{"compound": "ordered Sn0.125Ge0.875Se0.625Te0.25S0.125", "space_group": "No. 6", "method": "DFT-LDA", "hole mass (harmonic mean over directions) [m_e]": 0.406}
{"compound": "ordered YTa0.5Nb0.5O4", "space_group": "No. 71", "method": "DFT (PBE)", "hole mass (harmonic mean over directions) [m_e]": 2.390}
{"compound": "ordered In0.25Ga0.75Se", "space_group": "No. 8", "method": "rev-vdW-DF2", "hole mass (harmonic mean over directions) [m_e]": 0.142}
{"compound": "ordered BiSbS1.5TeSe0.5", "space_group": "No. 8", "system": "free-standing 2D crystal, 1 layer thick", "method": "RPBE+D3", "remark": "doubtful", "hole mass (harmonic mean over directions) [m_e]": 0.281}
{"compound": "NbSc2LiO6", "space_group": "No. 6", "method": "DFT (PBE)", "remark": "doubtful", "hole mass (harmonic mean over directions) [m_e]": 2.261}
{"compound": "ordered Al0.25In0.75Sb0.75As0.25", "space_group": "No. 160", "method": "r2SCAN meta-GGA", "hole mass (harmonic mean over directions) [m_e]": 0.210}
{"compound": "α-MoO3", "space_group": "Pnma", "system": "sheet, 2 layers", "method": "vdW-DF2", "hole mass (harmonic mean over directions) [m_e]": 1.250}
{"compound": "monoclinic InSe", "method": "DFT-LDA", "hole mass (harmonic mean over directions) [m_e]": 0.275, "experiment": "InSe (γ, R3m): hole mass 0.73 m_e (in the basal plane, photoluminescence)"}
{"compound": "Nb2Ta2Sr5O15", "space_group": "No. 164", "method": "r2SCAN meta-GGA", "hole mass (harmonic mean over directions) [m_e]": 1.438}
{"compound": "WSSe", "space_group": "No. 160", "system": "free-standing 2D crystal, 2-layer", "method": "PBE+D3(BJ)", "hole mass (harmonic mean over directions) [m_e]": 1.137}
{"compound": "ZnZrO3", "space_group": "R3c", "method": "revPBE", "remark": "doubtful", "hole mass (harmonic mean over directions) [m_e]": 2.748}
{"compound": "Cd2I3Cl", "space_group": "R-3m", "system": "sheet, 1 layer", "method": "r2SCAN+D3(BJ)", "remark": "doubtful", "hole mass (harmonic mean over directions) [m_e]": 0.608}
{"compound": "NbYO4", "space_group": "No. 4", "method": "DFT (PBEsol)", "hole mass (harmonic mean over directions) [m_e]": 1.753, "shear modulus (Hill average) [GPa]": 78.93, "Young's modulus (Hill average) [GPa]": 200.9, "Poisson's ratio (Hill average)": 0.273, "longitudinal speed of sound in a polycrystal [km/s]": 6.613}
{"compound": "Na4BrF3", "space_group": "No. 221", "method": "DFT (PBE)", "hole mass (harmonic mean over directions) [m_e]": 1.820, "shear modulus (Hill average) [GPa]": 19.05, "Young's modulus (Hill average) [GPa]": 47.39, "Poisson's ratio (Hill average)": 0.244, "longitudinal speed of sound in a polycrystal [km/s]": 4.576, "transverse speed of sound in a polycrystal [km/s]": 2.663}
{"compound": "beta-ZrNBr", "method": "PBE+D3(BJ)", "hole mass (harmonic mean over directions) [m_e]": 0.872}
{"compound": "AlScO3", "space_group": "No. 161", "method": "DFT (PBE)", "hole mass (harmonic mean over directions) [m_e]": 1.103}
{"compound": "ordered W0.5Mo0.5SSe", "space_group": "No. 8", "system": "free-standing 2D crystal, 3-layer", "method": "PBE+D3(BJ)", "hole mass (harmonic mean over directions) [m_e]": 0.870}
{"compound": "Al3In3SbP2As3", "space_group": "No. 157", "method": "DFT-LDA", "hole mass (harmonic mean over directions) [m_e]": 0.101}
{"compound": "Bi2Sb4Se6Te3", "space_group": "No. 12", "method": "PBEsol+D3(BJ)", "remark": "doubtful: the gap is so narrow that the bands may be inverted", "hole mass (harmonic mean over directions) [m_e]": 0.100}
{"compound": "ordered Hf0.5Zr0.5SiO4", "space_group": "No. 6", "method": "DFT (PBEsol)", "hole mass (harmonic mean over directions) [m_e]": 2.586}
{"compound": "Rb3Cs3Cl3I2Br", "space_group": "No. 35", "method": "DFT (PBE)", "remark": "doubtful", "hole mass (harmonic mean over directions) [m_e]": 1.206}
{"compound": "InScSiGeO7", "space_group": "No. 1", "method": "r2SCAN meta-GGA", "hole mass (harmonic mean over directions) [m_e]": 2.168}
{"compound": "LaOI", "space_group": "No. 129", "system": "free-standing 2D crystal, 2-layer", "method": "vdW-DF-cx", "hole mass (harmonic mean over directions) [m_e]": 0.588}
{"compound": "Ga5P2As3", "space_group": "Imm2", "method": "DFT (PBEsol)", "hole mass (harmonic mean over directions) [m_e]": 0.143, "shear modulus (Hill average) [GPa]": 47.15, "Young's modulus (Hill average) [GPa]": 117.1, "Poisson's ratio (Hill average)": 0.242, "Vickers hardness (empirical estimate) [GPa]": 7.119}
{"compound": "Pb4MoWO10", "space_group": "Cm", "method": "r2SCAN meta-GGA", "hole mass (harmonic mean over directions) [m_e]": 1.952, "energy of mixing from Pb2MoO5 and Pb2WO5 in the C2/m structure [meV/atom]": 0.079}
{"compound": "B6P5N", "space_group": "No. 157", "method": "DFT-LDA", "hole mass (harmonic mean over directions) [m_e]": 0.392}
{"compound": "1T-HfS2", "method": "PBE+D3(BJ)", "hole mass (harmonic mean over directions) [m_e]": 0.656}
{"compound": "Sn3Se4S2", "space_group": "No. 2", "method": "PBE+D3(BJ)", "hole mass (harmonic mean over directions) [m_e]": 0.596}
{"compound": "24H-CdI2", "system": "free-standing 2D crystal, 1 layer thick", "method": "optB88-vdW", "hole mass (harmonic mean over directions) [m_e]": 0.826}
{"compound": "Cu2SO4", "space_group": "Fddd", "system": "sheet, 1 layer", "method": "vdW-DF2", "hole mass (harmonic mean over directions) [m_e]": 2.232}
{"compound": "Pb3SSeTe", "space_group": "No. 107", "method": "DFT (PBE)", "hole mass (harmonic mean over directions) [m_e]": 0.146}
{"compound": "ordered AlP0.5As0.5", "space_group": "No. 160", "method": "r2SCAN meta-GGA", "hole mass (harmonic mean over directions) [m_e]": 0.301}